DFT results

| formula | space group | case | method | remark | result |
|---|---|---|---|---|---|
| TS3 of aqueous Si-Ge bond cleavage in SiH₃-GeH₃ (a SiGe cluster model) by HF₂⁻ with NH₄⁺ | - | 3 further explicit waters, etchant at 1 mol/L, its parts already together, associative path; at this point: H transfer | ωB97M-V/SMD//B3LYP-D4 | - | Si-Ge Wiberg bond order (bond to the leaving group) 0.04; intrinsic atomic orbital charge on the central Si 1.06 e; intrinsic atomic orbital charge on the leaving Ge -0.12 e |
| cleavage of the Si–O bond in Si(OH)₂F-OH by HF in combination with HCl, in aqueous solution | - | 3 extra explicit H2O, [preassociated etchant] = 1 M, associative mechanism | LC-ωPBE-D3(BJ)/SMD//B3LYP-D4 | this method missed its lab check; the change with temperature is unreliable | log10 of the Eyring rate per bond in s⁻¹ (80 °C, 1 mol/L of preassociated etchant) 4.0 |
| AlN | #216 | decohesion between adjacent (110) planes, both surfaces Al–N terminated, initial interplanar distance 1.54 Å at the cleavage plane | DFT (r2SCAN) | on a k-mesh that may miss the band edges | computed band gap (rigidly separated, far apart) 2.02 eV |
| amorphous Ga-Zn-O with Ga:Zn = 2:1 | - | Zn atom (bonded to 4 O; 2.52 Å from the defect) at interstitial H (charge -1; as a hydroxyl; nearest metals Ga at 2.3 Å, Zn at 2.5 Å, Ga at 2.7 Å, Zn at 2.8 Å and Ga at 2.9 Å) | HSE06 on r2SCAN geometries | such values missed their lab check; a learned potential made the glass; metals trap two of the electrons; the sign means little, as η is near 1 | quadrupole coupling C_Q of ⁶⁷Zn -23.5 MHz |
| Al | Fm-3m | kink in the B step (close-packed, with a triangular microfacet) on the (111) surface, unreconstructed, from the vicinal (17 19 9) surface with kinks 12.8 Å apart and terraces 8.2 Å wide | LDA on rescaled PBEsol geometries | the same calculation in r2SCAN+rVV10 missed its lab check; not converged with the slab's thickness or the k-mesh | kink formation energy 61 meV; mean distance between thermal kinks (estimated at 25 °C for independent kinks) 1.8 nm; mean distance between thermal kinks (estimated at 200 °C for independent kinks) 0.92 nm; mean distance between thermal kinks (estimated at 400 °C for independent kinks) 0.69 nm |
| Ta | #229 | randomly distributed Mg_Ta substitutional defects, c = 12.0/100 per lattice site, no phonons, direction-averaged | LDA + Kubo-Greenwood on PBEsol geometries | - | residual resistivity 55.4 μΩ cm; residual resistivity per defect concentration 4.6 μΩ cm per % of sites |
| reactant complex (RC) of the protolysis AlF₃(g) + PH₃(g) → Al(PH₂)F₂(g) + HF(g) | - | total electron spin 0 | ωB97X-D3(BJ) | - | H-F distance (bond that the reaction forms) 3.68 Å; H-F Mayer bond order (bond that the reaction forms) 0.00 |
| amorphous multicomponent oxide with In, Ga and Zn cations in a mole ratio of 2:1:1 | - | nearest metal to an H on metal at an O vacancy holding one H (charge +1) | HSE06 ΔSCF on r2SCAN geometries | not checked against measurements; a learned potential made the glass; without the cell's charged background, about 0.2 eV higher per unit of positive charge; some sites include a lasting rearrangement of the glass | core-level Zn 2p binding-energy shift (relative to its element's mean in the defect-free film, lowest of 7 sites where that is Zn) 0.18 eV; core-level Zn 2p binding-energy shift (relative to its element's mean in the defect-free film, highest of 7 sites where that is Zn) 0.85 eV; core-level Zn 2p binding-energy shift (relative to its element's mean in the defect-free film, mean over the 4 sites where it's bonded to 3 O and 1 H) 0.47 eV; core-level Zn 2p binding-energy shift (relative to its element's mean in the defect-free film, mean over the 3 sites where it's bonded to 4 O and 1 H) 0.39 eV |
| terminal O atom attached to only one Al near the a-Al₂O₃/monolayer WSe₂ heterointerface | - | 1.1 Å into the amorphous Al2O3 from interface 2, total charge 0, reaction: O-H + H′2 → O-H′ + HH′ | RPBE | one path at one site in one model; not checked against measurements | forward barrier 1.83 eV; reverse barrier 1.82 eV; reaction energy (final less initial state) 0.01 eV |
| reaction ScCp3* → ScCp2* + (Cp)* on Al/Sc-terminated Al3Sc(111) precovered with 6.9 CH3 per nm² | - | slab cell with a surface area of 2.03 nm² | rev-vdW-DF2 | this method missed its lab check on clean surfaces' barriers; the surface itself rearranges; the layer rearranges into a higher form than its reference, and a lower one may exist; any barrier to entering the layer is left out; only an estimate, as no saddle converged | energy of the transition state relative to the gas-phase reactant 0.14 eV |
| h-BN | #194 | boron monovacancy, at the measured lattice, charge 0, spin 1/2, about C2v symmetry, nucleus: B with 3 N at 1.41 to 1.46 Å, 2.96 Å from the atom with the most spin, mean of 2 alike | hybrid DFT (HSE06) | may be spin-contaminated; in a test radical the isotropic part was over 25% off the all-electron value | isotropic ¹¹B hyperfine coupling a 8.06 MHz; axial ¹¹B hyperfine coupling b (A∥ = a + 2b) -6.30 MHz |
| anatase TiO2 with 1 Bi for Ti and 1 Ta for Ti in 16 formula units | - | lowest arrangement found, stress-free | DFT (PBEsol) | the same calculation in r2SCAN+rVV10 missed its lab check; the rutile cell can't hold a distortion that may lower it; these methods wrongly put other TiO2 phases below rutile | energy relative to the rutile phase -41.0 meV per formula unit |